DFT results

elementary step CCN* → CN* + C* on Al-terminated θ-phase CuAl2(001) by rev-vdW-DF2 (remark: not checked against measurements; the surface itself rearranges) -> surface reaction energy ΔE, each adsorbate in its own cell 0.94 eV
beta-Ga2O3 (C2/m), interstitial C, net spin 1 μB at charge +3 and 0 μB at charge +2, in a metastable form at charge +2 by DD-r2SCAN (remark: one charge is never the lowest (negative U); a lower electronic state was found; one vibration describes it poorly; such barriers missed their lab check, and real ones can be far lower) -> classical electron capture barrier at charge +3 from the configuration coordinate diagram 0.03 eV, nonradiative electron capture barrier in the Marcus approximation, charge state +3 before capture 0.01 eV
amorphous In-Ga-O with In:Ga = 3:1, In atom (bonded to 6 O; 3.10 Å from the defect) at an O vacancy holding one H (charge +1; as H on metal; the missing O was bonded to 1 In and 2 Ga; nearest metals Ga at 1.8 Å, Ga at 2.2 Å, In at 2.3 Å, In at 3.2 Å and Ga at 3.2 Å) by r²SCAN (remark: such values missed their lab check, which had only other elements; a learned potential made the glass) -> C_Q(¹¹⁵In) -291 MHz, asymmetry parameter of the nuclear quadrupole interaction 0.13
AlN (P63mc), ordered alloy with Zn on 1 of 8 Al sites, wurtzite structure, neutral Al7ZnN8 cell of symmetry P3m1, in tension along [0001], other stresses relaxed by HSE06 on r2SCAN geometries (remark: not checked against measurements; earlier instabilities weren't tested) -> ideal tensile strength estimated at the r2SCAN peak strain 40.2 GPa
W solute at the (11-24)[1-100] symmetrical tilt grain boundary in hcp Ru, one solute atom per 0.65 nm² by PBEsol (remark: only its sign in r2SCAN was checked against measurements) -> Rice-Wang embrittlement energy per solute atom, signed negative for embrittlers and positive for cohesion enhancers, solute at its lowest-energy site on either fracture surface -0.13 eV
gaseous MgCp(OEt) by PBE0-D3(BJ) -> shortest Mg-C bond length (center to ligand) 2.301 Å, maximum Mg-C distance between the central atom and its ligands 2.305 Å, Mg-O internuclear separation (center-ligand) 1.768 Å, IAO charge on the central Mg 1.76 e, q_Bader(Mg), central atom 1.73 e
gaseous ReO(OH)⁻, doublet, anion of: hydroxooxorhenium by ωB97X-D3(BJ) -> length of the shortest bond between central Re and ligand O 1.703 Å, maximum Re–O distance (central atom to ligand) 1.922 Å, ∠O–Re–O 164 degrees
CHCOH/Ni(111) adsorption system by detailed balance with unit sticking on rev-vdW-DF2 (remark: this method missed its lab check on binding energies) -> desorption rate constant at 200 °C, log10(k/s⁻¹) -16.4, desorption rate constant at 300 °C, log10(k/s⁻¹) -10.4, desorption rate constant at 400 °C, log10(k/s⁻¹) -6.2
orthorhombic nickel monosilicide (Pnma), Cu_Si defect, rich limits set by the pure elements or spontaneous vacancies, ignoring other compounds by RPBE on r2SCAN geometries (remark: not checked against measurements) -> solution energy of Cu under Ni-rich conditions, relative to bulk Cu 0.00 eV, solution energy of Cu under Si-rich conditions, relative to bulk Cu 0.92 eV
R3m-phase InGaZnO4 doped on the Zn site at Ti/(Ti + Zn) = 25 at.% (3.1×10²¹ Ti atoms/cm³), crystal with Ga and Zn in separate layers, periodic array of neutral dopants, at the undoped r2SCAN lattice, no spin-orbit coupling by TASK on r2SCAN geometries (remark: the same calculation in HSE06 missed its lab check; dopant states pin the Fermi level, so the carrier count is an estimate) -> optical (conductivity) effective mass of electrons 0.619 m0, unscreened Drude plasma energy 2.23 eV
low-density amorphous InGaZnO4 (4.75 g/cm³), In atom (bonded to 4 O; 3.90 Å from the defect) at interstitial H (charge -1; as H on metal; nearest metals Ga at 1.6 Å, Zn at 2.1 Å, Ga at 3.2 Å, Zn at 3.4 Å and In at 3.7 Å) by r²SCAN (remark: such values missed their lab check, which had only other elements; a learned potential made the glass; usually not the lowest form at this charge) -> C_Q(¹¹⁵In) 182 MHz, asymmetry parameter of the nuclear quadrupole interaction 0.43
clean CoSi2(111) surface with Si–Co–Si trilayer termination, N atom (in C6H18N3Sn; bonded to 2 C and Sn, and to Si of the surface; one of 2 alike) of reacted Sn(NMe2)4 (split into C6H18N3Sn (on Co and Si) and C2H6N (on Si)), coverage 0.91 per nm² by r2SCAN+rVV10 (remark: other products may be lower) -> distance from N to its nearest bonded C neighbour 1.47 Å, maximum bond distance r_max(N–C) 1.48 Å, d(N–Sn) 2.31 Å, bond length between adsorbate N and surface Si 1.92 Å, height z (z = 0 at the top heavy atom of the adsorbate-free surface) 2.1 Å
amorphous In-Zn oxide (In:Zn = 1:3), O atom (of a hydroxyl; neighbours Zn at 1.97 Å (which has 4 O), Zn at 2.07 Å (4 O), Zn at 2.15 Å (4 O); H at 1.006 Å; 1.01 Å from the defect) at interstitial H (charge +1; as a hydroxyl; nearest metals Zn at 2.4 Å, Zn at 2.5 Å, Zn at 2.6 Å, In at 2.7 Å and Zn at 2.8 Å), 1 eV broadening, energy scale calibrated to ZnO's measured peak by r2SCAN with a full core hole (remark: such values missed their lab check; a learned potential made the glass; includes a lasting rearrangement of the glass) -> photon energy at which the O K-edge absorption cross section first reaches 0.25 Mb 533.49 eV, O K-edge XAS centroid (528–548 eV) 539.38 eV, O K-edge absorption peak energy (single peak) 539.4 eV
diamond cubic silicon, Ge_Si–Cr_i complex, charge +1, spin 5/2, about C2v symmetry, nucleus: Cr with 9 Si at 2.47 to 2.76 Å and 1 Ge at 2.78 Å, part of the defect and with the most spin by DD-PBE0 on HSE06 geometries (remark: not checked against measurements) -> CQ(⁵³Cr) 0.17 MHz
the gas-phase reaction WCp2H2 + HF → WCp2HF + H2 by transition-state theory on r2SCAN-D4//PBE0-D3(BJ) (remark: not checked against measurements; the barrier from the reactants' complex may be much higher) -> log10 of the pseudo-first-order rate constant in s⁻¹ at 100 Pa of co-reactant and 200 °C -13.2, log10 of the pseudo-first-order rate constant in s⁻¹ at 100 Pa of co-reactant and 300 °C -10.3, log10 of the pseudo-first-order rate constant in s⁻¹ at 100 Pa of co-reactant and 400 °C -8.2
the reaction CH2CHCHC* → CHCHCHC* + H* on Si-terminated NbSi2(10-12) by optB88-vdW//rev-vdW-DF2 (remark: the same calculation in rev-vdW-DF2 missed its lab check) -> activation energy from the adsorbed reactant 0.78 eV
clean GaN (10-10) facet, reaction Be (adatom) + Ga (top layer) → Be (top layer) + Ga (adatom) (incorporation of an adatom), 1.32 nm² cell by RPBE//r2SCAN+rVV10 (remark: not checked against measurements) -> incorporation energy (negative if favourable) -2.25 eV
4H-SiC (P63mc), interstitial N next to interstitial N, 4H polytype, charge -2, Cs symmetry, local vibrational mode: the 2nd highest of 6 found about its light atoms, mainly a stretch of C-N by RPBE at r2SCAN's lattice (remark: further local modes may be missing) -> harmonic vibrational frequency 1126 cm-1
solid Ti(C14H19)Cl3 (C14H19 has SMILES CC1=C(C)C(C)c2c1c(C)[c-](C)c2C), molecular crystal, space group P212121, 4 formula units per primitive cell by r2SCAN+rVV10//rev-vdW-DF2 (remark: the same calculation in rev-vdW-DF2 missed its lab check on differences between like compounds) -> sublimation energy at 0 K without ZPE 128.9 kJ/mol, ΔH_subl at 298 K (est., static energy less 2RT) 124.0 kJ/mol
InGaZnO4 (R3m) with Sb on 25% of the Ga sites (3.1×10²¹ cm⁻³), crystal with Ga and Zn in separate layers, periodic array of neutral dopants, at the undoped r2SCAN lattice, no spin-orbit coupling by r²SCAN (remark: not checked against measurements) -> calculated mean energy of the in-gap impurity band above the valence band maximum 1.56 eV, calculated in-gap impurity band minimum (energy above the VBM) 0.54 eV, calculated upper edge of the in-gap impurity band relative to the VBM 1.85 eV, electron filling of the in-gap dopant band 100 %, projection of the in-gap impurity band onto the Sb atom 30 %, fraction of the in-gap impurity band localized on the nearest neighbors of Sb 53 %
C40 molybdenum disilicide, C_i defect, in the growth that favours it most, with chemical potentials relative to the elements of -0.1 eV for C by r2SCAN with HSE06 band edges (remark: an unsure finite-size correction; a lower state may be missing; not checked against measurements) -> formation energy E_f of the defect with charge 0 for a Fermi level at the top of the valence band 5.08 eV, formation energy E_f of the defect with charge -2 for a Fermi level at the top of the valence band 5.53 eV, formation energy for EF in the middle of the band gap 4.99 eV
amorphous Si3N4 terminated with 4.3 F atoms and 4.3 NH groups per nm², etch step (*N)SiF3 + COF2(g) → *N(COF) + SiF4(g) (COF2 breaking the last Si-N back bond; once the site has reacted with 2 HF), at the Si that starts bonded to F at 1.57, F at 1.58, F at 1.58 and N at 1.67 Å, whose 1.67 Å bond breaks, 1.16 nm² cell by rev-vdW-DF2//r2SCAN+rVV10 (remark: not checked against measurements; one patch of a glass that a learned potential made; one site of one small amorphous model; the surface is metastable, as it has a lower form) -> E_ads of the reactant (negative if bound) -0.42 eV, overall reaction energy at the best site identified (reactants and products both separated) -1.00 eV
orthorhombic platinum silicide (102) (Pnma), outer planes as cut: Pt/Si/Pt/Pt at depths of 0.0/0.1/0.7/1.3 Å, axes: 5.7 × 3.6 × 6.0 Å by optB88-vdW//rev-vdW-DF2 (remark: not checked against measurements) -> work function 4.88 eV; vs expt.: PtSi (Pnma): work function = 5.4 eV (300 K)
iPr-dad adsorbed on Si-terminated NiSi2(111), iPr-dad: 1,4-diisopropyl-1,4-diazabutadiene by rev-vdW-DF2 -> shortest adsorbate-to-substrate N–Si bond distance 1.75 Å, longest intra-adsorbate C-C bond length 1.53 Å, maximum C–N bond distance in the adsorbate 1.49 Å
the gas-phase dissociative electron attachment e⁻ + guan → (CH3)2NCNCH(CH3)2⁻ + NiPr, parent molecule: the neutral radical of the N,N'-diisopropyl-2-dimethylamidoguanidinato ligand by PBE0-D3(BJ)//ωB97X-D3(BJ) (remark: not checked against measurements) -> thermochemical threshold Eth(0 K) 2.44 eV
tetragonal titanium trialuminide (I4/mmm), Co_Al defect, the 2b Al site, D022 structure by RPBE -> μ_Co of the defect atom (local, > 0 if aligned with the cell moment) 1.70 μB
orthorhombic ZrAl (Cmcm), V_Zr–V_Al complex by PBEsol + transition-state theory with r2SCAN vibrations (remark: the same calculation in r2SCAN missed its lab check on diffusion in compounds; a lower path may exist) -> base-10 logarithm of the c-axis defect diffusivity in cm²/s at 300 °C -10.5
CaCd2 (Imma), r2SCAN structure, axes a < b < c by HSE06 -> product of bulk resistivity and electron mean free path for current along a, with constant mean free path 15.4 ×10⁻¹⁶ Ω m², product of bulk resistivity and electron mean free path for current along b, with constant mean free path 14.0 ×10⁻¹⁶ Ω m², ρλ along the c axis at constant λ 14.1 ×10⁻¹⁶ Ω m², resistivity scaling figure of merit ρλ (constant-λ approximation, from orientation-averaged σ) 14.5 ×10⁻¹⁶ Ω m²
cubic OsAl (Pm-3m), diffusion of interstitial hydrogen, no tunneling by r2SCAN+rVV10 + harmonic transition-state theory on rescaled r2SCAN geometries and vibrations (remark: not checked against measurements) -> common logarithm of the diffusion constant in m² s⁻¹ at 100 °C -9.5, common logarithm of the diffusion constant in m² s⁻¹ at 400 °C -8.2, common logarithm of the diffusion constant in m² s⁻¹ at 800 °C -7.6, diffusion Ea (local Arrhenius slope, 400 °C) 0.22 eV, log10 D0 (D0 in m²/s, T = 400 °C) -6.5
gaseous PdOBr⁺, triplet, cation of: bromooxopalladium by r2SCAN-D4//ωB97X-D3(BJ) (remark: the singlet is spin-contaminated, so the true gap may differ much; a ground state's spin is unsure) -> electronic energy of the singlet state with respect to the triplet state 0.27 eV
monoclinic ZrO2 (P21/c), C on O's site, charge +3, at a 3-fold site of O, C1 symmetry, atom: the defect's C, with 2 O and 3 Zr as neighbours by r²SCAN -> ωE (stiffest axis, all other atoms clamped) 843 cm-1, Einstein-oscillator wavenumber ν̃_E for one atom vibrating along its second-stiffest axis in an otherwise rigid lattice 793 cm-1, Einstein wavenumber along the softest principal axis (all other atoms fixed) 462 cm-1
the reaction NH2NH* → NH2* + NH* on Mo(111) by rev-vdW-DF2 -> dTS(N–N) of the breaking bond 1.85 Å, ν_imag of the transition state (magnitude, slab frozen) 541 cm-1, net adsorbate charge at the transition state from Bader analysis -0.79 e, ZPE difference between transition state and initial state -0.10 eV